First-principles data

PBEsol+DMFT gives orthorhombic Zr₃TaNi₂ (space group Fmm2) a largest screened d-shell local moment in the paramagnetic phase of 0.036 Bohr magnetons, a largest equal-time local magnetic moment of any d shell of 1.048 Bohr magnetons and a mass enhancement m*/m of 1.044.

rVV10 gives GaS (space group Fmm2) a softest optical mode frequency at q = 0 (negative if unstable) of 66.70 cm⁻¹.

HSE06 predicts that rhombohedral Ga₄PBi₃ (space group R3m) has a calculated band gap of 0.00 eV.

HISS+SOC gives orthorhombic Au₃Cu₅ (space group Cmmm) ((001) in-plane biaxial strain of -1.2%) a calculated band gap of 0.00 eV.